DFT results

According to the filling of voids (a learned potential's choice of filling), V3Ga (Fm-3m) (element: N) has an inserted N per f.u. of 1.